Calculated properties

Calculations on an ordered alloy with Sn on 1 of 8 Al sites in AlN (P63mc) (wurtzite structure, neutral Al7SnN8 cell of symmetry P3m1, in tension along [0001], other stresses relaxed) with r2SCAN (remark: run without spin, though a magnetic state lies lower at the highest stress) yield a shortest Al–N bond length at peak stress among bonds present in the unstrained crystal of 1.86 Å, a length of the longest original Al–N bond at the stress maximum of 2.36 Å, a shortest Sn–N bond length at peak stress among bonds present in the unstrained crystal of 2.11 Å and a length of the longest original Sn–N bond at the stress maximum of 2.64 Å.